Calculated properties

Crystal	System	Functional	Remark	A_iso(¹³C) [MHz]	Axial component b of the carbon-13 hyperfine tensor (A∥ = a + 2b) [MHz]
4H-silicon carbide	V_C–B_Si, 4H polytype, charge 0, spin 1/2, on the hexagonal site of C and the quasi-cubic site of Si, about Cs symmetry, nucleus: C with 4 Si at 1.88 to 1.89 Å, 4.83 Å from the atom with the most spin, mean of 2 alike	r²SCAN on HSE06 geometries	in a test radical the isotropic part was over 25% off the all-electron value	29.2	2.88